Computed values

## rock-salt magnesium oxide, substitutional B impurity at the Mg site (BMg), total spin moment of 0 μB in the +1 charge state and 1 μB in the 0 charge state
DD-r2SCAN + one-dimensional multiphonon theory with HSE06 coupling results
remark: from an extrapolated curve; near or past the s-wave limit, so it only shows fast capture; such values missed their lab check badly, and real capture can be far faster
σ_n(T = 300 K) for direct multiphonon capture of an electron at a defect of charge +1: 2e-12 cm²

## gas-phase ion-pair formation e⁻ + LaCl3(py) → LaCl3⁻ + pyridine⁺ + e⁻, py: pyridine
PBE0-D3(BJ)//ωB97X-D3(BJ) results
remark: not checked against measurements
thermodynamic threshold energy at 0 K: 8.86 eV

## amorphous In-Zn oxide (In:Zn = 1:3), Zn atom (neighbours O at 1.94, 1.98 and 2.00 Å; H at 1.64 Å; nearest metal Zn at 2.74 Å; 1.64 Å from the defect) at an O vacancy holding one H (charge -1; as H on metal; the missing O was bonded to 2 In and 2 Zn; nearest metals Zn at 1.9 Å, In at 1.9 Å, Zn at 2.1 Å, In at 2.4 Å and Zn at 2.7 Å)
r2SCAN meta-GGA results
remark: such values missed their lab check; a learned potential made the glass; it may ionize in a larger cell; metals trap two of the electrons, and in HSE06 such forms are almost never as stable as charge +1
⁶⁷Zn C_Q: -11.4 MHz
EFG asymmetry parameter η: 0.39

## p(2×2)-O on Pt(111), fcc-hollow O at 0.25 ML coverage, reaction RuCp2 → Ru(C5H5)* + C5H5* (dissociative adsorption), in-plane supercell area 1.07 nm²
RPBE//r2SCAN+rVV10 results
remark: r2SCAN+rVV10 missed its lab check on barriers; a lower path may exist; its electronic state is in doubt
activation barrier, largest rise from a minimum to a saddle: 1.59 eV
ΔE‡_rev, largest rise from a minimum to a saddle: 0.34 eV

## Si(110) covered with hydrogen except at the reacting site, those unreacted Si-H bonds that were held in place (7 per cell) around the step Br* + H* → HBr(g) (at two bonded surface atoms (Ge-Br and Ge-H)), 1.3 nm² per periodic cell
finite-field PBEsol results
remark: not checked against measurements; the product may have lower forms; each bond is taken as a local mode
total IR absorption intensity of these bonds' stretches in the step's product state (E-field along the surface normal): 48 km/mol

## the reaction AlH(CH3)2* → AlH(CH3)* + CH3* on Al-terminated RuAl(100) precovered with 2.5 (EtCp) per nm², 1.61 nm² cell
r2SCAN+rVV10//rev-vdW-DF2 results
remark: the same calculation in rev-vdW-DF2 missed its lab check on clean surfaces' barriers; the barrier may be too high, as the path starts above the reactants' lowest state; the layer rearranges into a higher form than its reference, and a lower one may exist; the search may have missed a lower arrangement of the layer; the barrier may be too low, as DFT didn't follow the whole path
apparent activation barrier, referenced to the gas-phase reactant: 0.55 eV

## cubic AlIr [#221], substitutional Cr impurity at the Al site (CrAl)
r2SCAN meta-GGA results
Cr Bader charge: 1.01 e
atomic magnetic moment of chromium: 3.04 Bohr magnetons
trace of the relaxation volume tensor: 1.4 Å^3
shortest Cr-Ir interatomic distance: 2.62 Å
shortest Cr-Al interatomic distance: 2.97 Å

## N vacancy with added F near the interface of SiO2 on the polar faces of GaN, in the GaN, 5.9 Å away from interface 2 with SiO2, nitrogen face (000-1)
HISS results
remark: one site in one model; an unsure charge correction; not checked against measurements
binding energy relative to an isolated F atom (positive if bound) with the Fermi level at the valence band maximum of GaN: 5.29 eV

## SiF2I2(ads) → SiFI2(ads) + F(ads) on NiSi(010) (Ni/Si termination, b < a < c)
harmonic transition-state theory on rev-vdW-DF2 results
remark: this method missed its lab check on barriers; the path may rise further; only an estimate, as no saddle converged
base-10 logarithm of the forward reaction rate constant in s⁻¹ at 200 °C: 10.2
base-10 logarithm of the forward reaction rate constant in s⁻¹ at 300 °C: 10.5
base-10 logarithm of the forward reaction rate constant in s⁻¹ at 400 °C: 10.8
common logarithm of the rate constant of the back reaction in s⁻¹ per site, at 300 °C and unit coverages: -0.6
common logarithm of the reaction probability per molecule striking the surface from the gas at 300 °C: -1.2

## Zn on Hf's site near the interface of amorphous HfO2 on amorphous InGa3Zn2O8, 1.0 Å into the amorphous HfO2 from interface 1, at a site bonded to 5 O
HISS results
remark: one site in one model; involves a charge at which the stack's own anions bond to each other; not converged with the cell's size; the same calculation in HSE06 missed its lab check
E(0/-2) − E_V, with E_V of amorphous InGa3Zn2O8: 2.54 eV

## single Ta atom adsorbed on monolayer MoSe2, non-reacted adsorption configuration
r2SCAN+rVV10 results
remark: this method missed its lab check; rests on an intact structure that is metastable against reacting with the surface
E_b = E_slab + E_atom − E_slab+atom: 2.50 eV

## vitreous La2Si2O7, one H2O molecule, at one cell's bottleneck, in a ring of 2 La, 3 Si and 5 O atoms, centred 1.6 Å from the nearest atom of the undisturbed glass, closest contact H to O 1.39 Å
transition-state theory on r2SCAN+rVV10 results
remark: not checked against measurements; a learned potential made the glass; bonds of the glass change; may hold only below about 10^-4 Pa; for the intact gas, which may also react with the glass; a lower path may be missing; uncertain by an order of magnitude or more; a real film may be far more permeable
log10 permeability coefficient (mol m⁻¹ s⁻¹ Pa⁻¹) for that cell at 25 °C, dilute gas: -33.7

## cubic Mo3Si (trimolybdenum silicide) [#223], Ta in an interstitial position (Ta(i))
r2SCAN meta-GGA results
remark: not checked against measurements; it pushes an atom of Mo off its site
Ta defect formation energy (reference: elemental bulk Ta): 7.29 eV

## Si2N2O layer on Si(001), Si dangling bond (backed by three Si, a centre of the Pb family) near the interface, 0.8 Å into the Si from interface 1, total charge 0, reaction: Si• + H2 → Si-H + H
HSE06 hybrid DFT results
remark: one path at one site in one model; an end point may not be fully relaxed; this method missed its lab check
reaction energy from isolated reactants to isolated products: 1.30 eV

## amorphous Ga2O3, Ga atom (with a share of the trapped electrons; neighbours O at 1.92, 1.97 and 2.11 Å; nearest metal Ga at 2.85 Å; 3.16 Å from the defect) at interstitial H (charge -1; as a hydroxyl; nearest metals Ga at 2.5 Å, Ga at 2.5 Å, Ga at 2.7 Å, Ga at 3.2 Å and Ga at 3.2 Å)
HSE06 ΔSCF on r2SCAN geometries results
remark: not checked against measurements; a learned potential made the glass; metals trap two of the electrons; without the cell's charged background, about 0.2 eV higher per unit of positive charge
Ga 2p XPS binding energy shift vs. the mean over Ga atoms in the defect-free film: -1.15 eV

## near-interface O vacancy in SiO2/4H-SiC(1-100), layer: amorphous SiO2, distance from interface 1: 0.4 Å, bonded atoms: 2 Si
HISS results
remark: one site in one model; its rebonding leaves an atom further out short of a bond; involves a charge that breaks a bond of the interface's own; the same calculation in HSE06 missed its lab check
E(0/-1) − E_V in terms of the 4H-SiC valence band edge: 2.94 eV

## β-Si3N4(0001) slab with 6.0 NH2 and 6.0 NH surface sites per nm², reaction N-H* + N-B(NH2)2* → (N)2B(NH2)* + NH3 (condensation; following N-H* + BCl3 → N-BCl2* + HCl and then N-BCl2* + NH3 → N-BCl(NH2)* + HCl and then N-BCl(NH2)* + NH3 → N-B(NH2)2* + HCl; the grafted B is bonded to one NH of the surface), A_cell = 1.50 nm²
rev-vdW-DF2//r2SCAN+rVV10 results
remark: not checked against measurements; a higher saddle may lie on the way; the saddle covers only part of the step
activation energy E_a: 1.52 eV
reverse barrier height measured from the adsorbed product state: 0.38 eV

## cubic RuSi (ruthenium monosilicide) [#221], substitutional Cr impurity at the Ru site (CrRu)
RPBE on r2SCAN geometries results
remark: not checked against measurements; may not be converged with the cell's size
Cr impurity formation energy, referenced to bulk Cr and bulk Ru: 0.85 eV

## amorphous In-Ga-Zn oxide (In:Ga:Zn = 1:2:1), O atom (neighbours Ga at 1.83 Å (which has 3 O), Ga at 1.85 Å (5 O), Ga at 1.89 Å (5 O); 2.56 Å from the defect) at an O vacancy holding two H (charge 0; as two H on metals; the missing O was bonded to 2 Ga and 1 Zn; nearest metals Zn at 1.7 Å, Ga at 1.9 Å, Ga at 2.1 Å, Ga at 3.1 Å and Zn at 3.3 Å)
r2SCAN meta-GGA results
remark: such values missed their lab check; a learned potential made the glass
¹⁷O NMR quadrupolar coupling parameter C_Q: 4.89 MHz
EFG asymmetry parameter η: 0.38

## clean, distorted cubic TaN(100) surface, surface Ta atom (bonded to 5 N, and to Cl of the adsorbate; 0.5 Å below the adsorbate-free surface's top heavy atom) beside reacted SiH3Cl (split into SiH2 (on N and Ta), H (on Ta) and Cl (on Ta)), 0.65 nm⁻² coverage
RPBE ΔSCF on r2SCAN+rVV10 geometries results
remark: its lab check passed, but had no case like this; the thin slab distorts; the surface is metastable, as it has a lower form; the slab is probably too thin, so it may be 0.4 eV off; other products may be lower
Ta 4f7/2 core-level shift with respect to the substrate line: -0.06 eV

## Sr/W co-substituted ZrO2 (monoclinic, P21/c) with cation fractions of 6.25% and 6.25%, respectively, zero external stress, random alloy modelled by one Zr28Sr2W2O64 SQS
HSE06 hybrid DFT results
mean strain-clamped static permittivity, electronic plus ionic: 22.4
smallest principal component of the clamped static dielectric tensor: 17.8
middle principal static relative permittivity at fixed strain: 23.0
highest principal static relative permittivity at constant strain: 26.3

## monoclinic BiSbTe3 [#10], substitutional Ba impurity at the Sb site (BaSb), chemically ordered alloy, growth conditions giving the lowest formation energy, Δμ(Ba) = -4.34 eV, Δμ(Sb) = -0.33 eV with respect to elemental Ba and Sb
r2SCAN+rVV10 with HSE06 band edges + a hydrogenic model with r2SCAN's band mass results
remark: an unsure finite-size correction; not checked against measurements
formation energy (charge 0, Fermi level at VBM): 1.14 eV

## dissociation of adsorbed Co(CO)3(NO) into adsorbed Co(CO)2(NO) and CO on the Co/Si-terminated CoSi(100) surface already bearing 3.4 CO per nm², slab cell with a surface area of 1.17 nm²
optB88-vdW//rev-vdW-DF2 results
remark: the same calculation in rev-vdW-DF2 missed its lab check on clean surfaces' barriers; an adsorbed state may be short-lived; it may split as it lands; no saddle, as the path falls straight to the products; further bonds break past the saddle
peak energy of the proposed reaction pathway with respect to the adsorbed reactant: 0.06 eV

## cubic Au (gold) [#225], Cl–vacancy complex, equilibrated vacancies, P_HCl = P_H2 = 1 bar, provided no compound phase forms
r2SCAN meta-GGA results
remark: not checked against measurements
log10 of the equilibrium concentration of dissolved Cl in atoms per host atom at 100 °C: -30.5
log10 of the equilibrium concentration of dissolved Cl in atoms per host atom at 400 °C: -18.8
log10 of the equilibrium concentration of dissolved Cl in atoms per host atom at 800 °C: -13.3

## COH adsorbed on the Al/Cu-terminated (001) surface of η2-CuAl, indexed with b < c < a
rev-vdW-DF2 results
remark: this method missed its lab check
E_f [CH4(g)/H2O(g)/H2(g) reference]: 2.56 eV

## a-InGaZnO (In:Ga:Zn = 4:1:1), In atom (bonded to 5 O at 2.07 to 2.44 Å), defect-free, melt-quenched sample 6
HSE06 on r2SCAN geometries results
remark: such values missed their lab check, which had only other elements; a learned potential made the glass
¹¹⁵In nuclear quadrupole coupling constant (C_Q): 189 MHz

## HfZrO4 (HZO) [#4], substitutional Ce impurity at the Hf site (CeHf), alloy with ordered site occupancies
r2SCAN meta-GGA results
unpaired-spin count for q = 0: 0.0
unpaired-spin count for q = -1: 1
unpaired-spin count for q = -2: 0.0
unpaired-spin count for q = -3: 1

## clean Cu(111) surface, C atom (in C11H10Co2O5; bonded to 2 C and 2 Co) of the adsorbed product of the step CCTBA → CO* + C11H10Co2O5* (CCTBA dissociates at its Co-C bond), 1.14 nm⁻² coverage
PBEsol ΔSCF on r2SCAN+rVV10 geometries results
remark: its lab check passed, but had no case like this; the product may have lower forms
E_B(C 1s) (E_F = 0, calibrated to one experimental line): 284.13 eV

## SrTiO3(001) (tetragonal, SrO-terminated), starting from the bare surface, with 5.0 O per square nanometre exchanged for 2 Cl apiece, 1.21 nm² slab cell
r2SCAN+rVV10 results
remark: a rebuilt layer, which a real surface needn't reach; from a provisional projection
back-bond strength as mean ICOHP before modification, Sr–O bonds that stay intact at surface Sr bonding to 4 added Cl: -0.58 eV
final-state average ICOHP of the unbroken back bonds to O of surface Sr atoms having 4 added Cl neighbors: -0.59 eV

## hydroxylated m-HfO2(-111) with 2.3 terminal and 2.3 bridging OH groups per nm², band of the Hf-O stretch of OH bonded to Hf (mixed with the torsion of OH bonded to Hf; one mode per cell) at the reacting site before the step OH* + MeSO3H → O3SMe* + H2O, 1.3 nm² per periodic cell
DFT (PBEsol) results
remark: such values missed their lab check in r2SCAN+rVV10
harmonic frequency: 508 cm^-1

## 2H-WS2 (space group P63/mmc) with V replacing 3.12% of the W atoms (5.7×10²⁰ cm⁻³), layered crystal in bulk form, ordered neutral dopants, lattice vectors from the r2SCAN+rVV10-relaxed undoped crystal
r2SCAN on r2SCAN+rVV10 geometries results
remark: the same calculation in HSE06 missed its lab check
SOC-induced change in optical effective mass (undoped host, rigid bands, same hole concentration): 1 %

## clean Mo(110) surface, C atom (in C6H5S; bonded to H and 2 C, and to Mo of the surface; C-C 1.43 to 1.46 Å, C-surface Mo 2.23 Å; one of 2 alike) of reacted PhSH (split into C6H5S (on Mo) and H (on Mo)), 0.89 nm⁻² coverage
r2SCAN ΔSCF on r2SCAN+rVV10 geometries results
remark: not checked against measurements; other products may be lower
core-level C 1s binding-energy shift (relative to C bonded to H and 2 C in gaseous PhSH, C-C 1.39 Å, the higher in binding energy of 2 such, after adding the adsorbate-free surface's work function): -1.71 eV
initial-state part of the C 1s shift (relative to C bonded to H and 2 C in gaseous PhSH, C-C 1.39 Å, the higher in binding energy of 2 such, after adding the adsorbate-free surface's work function): 1.08 eV
final-state (screening) part of the C 1s shift (relative to C bonded to H and 2 C in gaseous PhSH, C-C 1.39 Å, the higher in binding energy of 2 such, after adding the adsorbate-free surface's work function): -2.79 eV